Computed values

CrNi2Se4 [P-1]
functional: DFT-r2SCAN
partial DOS of Ni 3d states at EF per eV and Ni atom: 0.40
partial DOS of Cr 3d states at EF per eV and Cr atom: 0.25
partial DOS of Se 4p states at EF per eV and Se atom: 0.37

AmCu2NbO8Ra2 [P4/mmm]
functional: r2SCAN+U
partial DOS of Ra 6d states at EF per eV and Ra atom: 0.002
partial DOS of Cu 3d states at EF per eV and Cu atom: 0.088
partial DOS of Am 6d states at EF per eV and Am atom: 0.005
partial DOS of Am 5f states at EF per eV and Am atom: 1.14
partial DOS of Nb 4d states at EF per eV and Nb atom: 0.00
partial DOS of O 2p states at EF per eV and O atom: 0.029

CrCu2Se4Tl2 [C2/m]
functional: DFT-r2SCAN
partial DOS of Tl 6s states at EF per eV and Tl atom: 0.061
partial DOS of Tl 6p states at EF per eV and Tl atom: 0.044
partial DOS of Cu 3d states at EF per eV and Cu atom: 0.42
partial DOS of Cr 3d states at EF per eV and Cr atom: 0.12
partial DOS of Se 4p states at EF per eV and Se atom: 0.50

CuNi7Zn4 [P-1]
functional: DFT-r2SCAN
partial DOS of Ni 3d states at EF per eV and Ni atom: 0.97
partial DOS of Cu 3d states at EF per eV and Cu atom: 0.17
partial DOS of Zn 3d states at EF per eV and Zn atom: 0.012

Cu8Ga2Si [C2/m]
functional: DFT-r2SCAN
partial DOS of Cu 3d states at EF per eV and Cu atom: 0.092
partial DOS of Ga 4s states at EF per eV and Ga atom: 0.063
partial DOS of Ga 4p states at EF per eV and Ga atom: 0.36
partial DOS of Si 3p states at EF per eV and Si atom: 0.46

Mg2PtCu [P4/mmm]
functional: DFT-r2SCAN
partial DOS of Pt 5d states at EF per eV and Pt atom: 0.28
partial DOS of Cu 3d states at EF per eV and Cu atom: 0.057

Ag2AlAu3 [Cmmm]
functional: DFT-r2SCAN
partial DOS of Ag 4d states at EF per eV and Ag atom: 0.052
partial DOS of Au 5d states at EF per eV and Au atom: 0.081
partial DOS of Al 3p states at EF per eV and Al atom: 0.38

HfRhSi2 [Pnma]
functional: DFT-r2SCAN
partial DOS of Hf 5d states at EF per eV and Hf atom: 0.81
partial DOS of Rh 4d states at EF per eV and Rh atom: 0.34
partial DOS of Si 3p states at EF per eV and Si atom: 0.15

SbSrZr [P4/nmm]
functional: r2SCAN+rVV10
partial DOS of Sr 4d states at EF per eV and Sr atom: 0.17
partial DOS of Zr 4d states at EF per eV and Zr atom: 0.71
partial DOS of Sb 5s states at EF per eV and Sb atom: 0.003
partial DOS of Sb 5p states at EF per eV and Sb atom: 0.034

MgMnO6Sb [P-31c]
functional: r2SCAN+U
partial DOS of Mn 3d states at EF per eV and Mn atom: 0.21
partial DOS of Sb 5s states at EF per eV and Sb atom: 0.001
partial DOS of Sb 5p states at EF per eV and Sb atom: 0.011
partial DOS of O 2p states at EF per eV and O atom: 0.67

Nb4SiC3 [P63/mmc]
functional: DFT-r2SCAN
partial DOS of Nb 4d states at EF per eV and Nb atom: 0.58
partial DOS of Si 3p states at EF per eV and Si atom: 0.56
partial DOS of C 2p states at EF per eV and C atom: 0.18

C3Ga3Mn4V2 [C2/c]
functional: DFT-r2SCAN
partial DOS of V 3d states at EF per eV and V atom: 0.78
partial DOS of Mn 3d states at EF per eV and Mn atom: 0.69
partial DOS of Ga 4s states at EF per eV and Ga atom: 0.022
partial DOS of Ga 4p states at EF per eV and Ga atom: 0.24
partial DOS of C 2p states at EF per eV and C atom: 0.083

CrPd14Te [P4/mmm]
functional: DFT-r2SCAN
partial DOS of Cr 3d states at EF per eV and Cr atom: 1.66
partial DOS of Pd 4d states at EF per eV and Pd atom: 1.09
partial DOS of Te 5s states at EF per eV and Te atom: 0.11
partial DOS of Te 5p states at EF per eV and Te atom: 0.34

AgBaIn3 [Cmcm]
functional: DFT-r2SCAN
partial DOS of Ba 5d states at EF per eV and Ba atom: 0.52
partial DOS of Ag 4d states at EF per eV and Ag atom: 0.052
partial DOS of In 5s states at EF per eV and In atom: 0.060
partial DOS of In 5p states at EF per eV and In atom: 0.41

AgAu2Mg2Sc2Zn [P-4m2]
functional: DFT-r2SCAN
partial DOS of Sc 3d states at EF per eV and Sc atom: 1.21
partial DOS of Ag 4d states at EF per eV and Ag atom: 0.059
partial DOS of Au 5d states at EF per eV and Au atom: 0.078
partial DOS of Zn 3d states at EF per eV and Zn atom: 0.011

CuSc2SeS3 [R-3m]
functional: DFT-r2SCAN
partial DOS of Cu 3d states at EF per eV and Cu atom: 0.79
partial DOS of Sc 3d states at EF per eV and Sc atom: 0.11
partial DOS of Se 4p states at EF per eV and Se atom: 0.70
partial DOS of S 3p states at EF per eV and S atom: 0.39

AsNi9Ti2 [P4/mmm]
functional: DFT-r2SCAN
partial DOS of Ti 3d states at EF per eV and Ti atom: 0.20
partial DOS of Ni 3d states at EF per eV and Ni atom: 0.33
partial DOS of As 4s states at EF per eV and As atom: 0.013
partial DOS of As 4p states at EF per eV and As atom: 0.62

CuSSe [Pmn2_1]
functional: DFT-r2SCAN
partial DOS of Cu 3d states at EF per eV and Cu atom: 0.38
partial DOS of Se 4p states at EF per eV and Se atom: 0.53
partial DOS of S 3p states at EF per eV and S atom: 0.37

Rh3Zn2Sn [P-3m1]
functional: DFT-r2SCAN
partial DOS of Rh 4d states at EF per eV and Rh atom: 0.35
partial DOS of Zn 3d states at EF per eV and Zn atom: 0.008
partial DOS of Sn 5s states at EF per eV and Sn atom: 0.026
partial DOS of Sn 5p states at EF per eV and Sn atom: 0.10

Mg4Pd5Y [P4/mmm]
functional: DFT-r2SCAN
partial DOS of Y 4d states at EF per eV and Y atom: 0.74
partial DOS of Pd 4d states at EF per eV and Pd atom: 0.18

Ga2IrSc [P2_1/m]
functional: DFT-r2SCAN
partial DOS of Sc 3d states at EF per eV and Sc atom: 0.78
partial DOS of Ir 5d states at EF per eV and Ir atom: 0.49
partial DOS of Ga 4s states at EF per eV and Ga atom: 0.035
partial DOS of Ga 4p states at EF per eV and Ga atom: 0.36

AsBiGa2 [I-42d]
functional: r2SCAN+rVV10
partial DOS of Ga 4s states at EF per eV and Ga atom: 0.00
partial DOS of Ga 4p states at EF per eV and Ga atom: 0.001
partial DOS of Bi 6s states at EF per eV and Bi atom: 0.00
partial DOS of Bi 6p states at EF per eV and Bi atom: 0.002
partial DOS of As 4s states at EF per eV and As atom: 0.00
partial DOS of As 4p states at EF per eV and As atom: 0.002

Ge2LaPd5Y [P4/mmm]
functional: DFT-r2SCAN
partial DOS of La 5d states at EF per eV and La atom: 0.23
partial DOS of La 4f states at EF per eV and La atom: 0.034
partial DOS of Y 4d states at EF per eV and Y atom: 0.70
partial DOS of Pd 4d states at EF per eV and Pd atom: 0.19
partial DOS of Ge 4s states at EF per eV and Ge atom: 0.022
partial DOS of Ge 4p states at EF per eV and Ge atom: 0.41

IrZn7 [Fm-3m]
functional: DFT-r2SCAN
partial DOS of Ir 5d states at EF per eV and Ir atom: 0.76
partial DOS of Zn 3d states at EF per eV and Zn atom: 0.010

PdRhSnY [F-43m]
functional: DFT-r2SCAN
partial DOS of Y 4d states at EF per eV and Y atom: 0.44
partial DOS of Rh 4d states at EF per eV and Rh atom: 0.79
partial DOS of Pd 4d states at EF per eV and Pd atom: 0.32
partial DOS of Sn 5s states at EF per eV and Sn atom: 0.049
partial DOS of Sn 5p states at EF per eV and Sn atom: 0.54

P2ScSr2 [Ibam]
functional: r2SCAN+rVV10
partial DOS of Sr 4d states at EF per eV and Sr atom: 0.27
partial DOS of Sc 3d states at EF per eV and Sc atom: 0.70
partial DOS of P 3p states at EF per eV and P atom: 0.026

BeGeZr [P6_3/mmc]
functional: DFT-r2SCAN
partial DOS of Zr 4d states at EF per eV and Zr atom: 0.26
partial DOS of Ge 4s states at EF per eV and Ge atom: 0.001
partial DOS of Ge 4p states at EF per eV and Ge atom: 0.029

BaPtZn2 [Cmcm]
functional: DFT-r2SCAN
partial DOS of Ba 5d states at EF per eV and Ba atom: 0.66
partial DOS of Pt 5d states at EF per eV and Pt atom: 0.16
partial DOS of Zn 3d states at EF per eV and Zn atom: 0.008

Hf2CuIn [I4/mmm]
functional: DFT-r2SCAN
partial DOS of Hf 5d states at EF per eV and Hf atom: 0.89
partial DOS of Cu 3d states at EF per eV and Cu atom: 0.078
partial DOS of In 5s states at EF per eV and In atom: 0.013
partial DOS of In 5p states at EF per eV and In atom: 0.14

In3Zr4 [P6/mmm]
functional: DFT-r2SCAN
partial DOS of Zr 4d states at EF per eV and Zr atom: 0.51
partial DOS of In 5s states at EF per eV and In atom: 0.010
partial DOS of In 5p states at EF per eV and In atom: 0.078

Ir6MnRu [P-6m2]
functional: DFT-r2SCAN
partial DOS of Mn 3d states at EF per eV and Mn atom: 0.46
partial DOS of Ru 4d states at EF per eV and Ru atom: 1.03
partial DOS of Ir 5d states at EF per eV and Ir atom: 0.80

Hf2TaCo [P4/mmm]
functional: DFT-r2SCAN
partial DOS of Hf 5d states at EF per eV and Hf atom: 0.76
partial DOS of Ta 5d states at EF per eV and Ta atom: 0.73
partial DOS of Co 3d states at EF per eV and Co atom: 0.25